{"formula": "KSbI4", "sg": "C2/m", "xc": "HSE06 hybrid DFT", "calculated min. direct gap [eV]": 2.21, "calculated energy gap including spin-orbit interaction [eV]": 1.76, "calculated direct band gap with SOC [eV]": 1.86}
{"formula": "K3NdTb2S6", "sg": "C2/m", "xc": "r2SCAN+rVV10", "remark": "4f levels left out", "calculated min. direct gap [eV]": 2.93}
{"formula": "C21H19P", "sg": "P1", "xc": "HSE06 hybrid DFT", "calculated min. direct gap [eV]": 3.74, "calculated energy gap including spin-orbit interaction [eV]": 3.60}
{"formula": "CoSbS", "sg": "Pca2_1", "xc": "HSE06 hybrid DFT", "calculated min. direct gap [eV]": 1.52, "calculated energy gap including spin-orbit interaction [eV]": 1.27, "calculated direct band gap with SOC [eV]": 1.43, "experimental value": "CoSbS (Pbca): band gap = 0.69 eV (thermal gap from high-temperature resistivity, Arrhenius fit of resistivity); CoSbS (pararammelsbergite type, Pbca): band gap = 0.5 eV (thermal gap, from data above 600 K, resistivity vs temperature)"}
{"formula": "CsAu2UI8", "sg": "C2/m", "xc": "r2SCAN+rVV10", "calculated min. direct gap [eV]": 0.51, "calculated energy gap including spin-orbit interaction [eV]": 0.45}
{"formula": "Rb3LaF6", "sg": "C2/m", "xc": "r2SCAN meta-GGA", "calculated min. direct gap [eV]": 6.57}
{"formula": "Al4SnSe7", "sg": "Pc", "xc": "HSE06 hybrid DFT", "calculated min. direct gap [eV]": 3.43, "calculated energy gap including spin-orbit interaction [eV]": 3.15, "calculated direct band gap with SOC [eV]": 3.32}
{"formula": "TlY(BO3)2", "sg": "R-3", "xc": "HSE06 hybrid DFT", "calculated min. direct gap [eV]": 4.61, "calculated energy gap including spin-orbit interaction [eV]": 3.94, "calculated direct band gap with SOC [eV]": 4.61}
{"formula": "Cu2ZrTeS2", "sg": "C2/m", "xc": "r2SCAN meta-GGA", "calculated min. direct gap [eV]": 0.34, "calculated energy gap including spin-orbit interaction [eV]": 0.24}
{"formula": "Ac2SnS5", "sg": "Pbam", "xc": "r2SCAN meta-GGA", "calculated min. direct gap [eV]": 0.29, "calculated energy gap including spin-orbit interaction [eV]": 0.19}
{"formula": "Rb3SmDy2Se6", "sg": "C2/m", "xc": "HSE06 hybrid DFT", "remark": "4f levels left out", "calculated min. direct gap [eV]": 3.18}
{"formula": "FeSe4O10", "sg": "Pnc2", "xc": "HSE06 hybrid DFT", "calculated min. direct gap [eV]": 0.54}
{"formula": "Rb2AlH2F3", "sg": "Cmmm", "xc": "r2SCAN meta-GGA", "calculated min. direct gap [eV]": 5.01}
{"formula": "C14H8Cl2O2", "sg": "P2/c", "xc": "HSE06 hybrid DFT", "calculated min. direct gap [eV]": 3.53, "calculated energy gap including spin-orbit interaction [eV]": 3.53}
{"formula": "K3WOS3Cl", "sg": "Pca2_1", "xc": "HSE06 hybrid DFT", "calculated min. direct gap [eV]": 3.41, "calculated energy gap including spin-orbit interaction [eV]": 3.39, "calculated direct band gap with SOC [eV]": 3.39}
{"formula": "Cu2InAlSeS3", "sg": "P1", "xc": "HSE06 hybrid DFT", "calculated min. direct gap [eV]": 1.88, "calculated energy gap including spin-orbit interaction [eV]": 1.87}
{"formula": "Sr2V3O8", "sg": "C2/m", "xc": "HSE06 hybrid DFT", "calculated min. direct gap [eV]": 2.77}
{"formula": "C12H15NO4S", "sg": "P-1", "xc": "HSE06 hybrid DFT", "calculated min. direct gap [eV]": 4.36, "calculated energy gap including spin-orbit interaction [eV]": 4.27}
{"formula": "Na2CoGaO4", "sg": "R-3m", "xc": "HSE06 hybrid DFT", "calculated min. direct gap [eV]": 4.38, "calculated energy gap including spin-orbit interaction [eV]": 4.25}
{"formula": "KTl2F7", "sg": "Cmmm", "xc": "HSE06 hybrid DFT", "calculated min. direct gap [eV]": 4.09, "calculated energy gap including spin-orbit interaction [eV]": 3.93, "calculated direct band gap with SOC [eV]": 4.09}
{"formula": "Al2CO", "sg": "R-3m", "xc": "HSE06 hybrid DFT", "calculated min. direct gap [eV]": 1.76, "calculated energy gap including spin-orbit interaction [eV]": 1.76}
{"formula": "Ca3CrN4", "sg": "Pmn2_1", "xc": "HSE06 hybrid DFT", "calculated min. direct gap [eV]": 2.93, "calculated energy gap including spin-orbit interaction [eV]": 2.82}
{"formula": "CoGaCr4S8", "sg": "F-43m", "xc": "HSE06 hybrid DFT", "calculated min. direct gap [eV]": 0.80}
{"formula": "P2O3F4", "sg": "Pcca", "xc": "HSE06 hybrid DFT", "calculated min. direct gap [eV]": 7.80, "calculated energy gap including spin-orbit interaction [eV]": 7.80}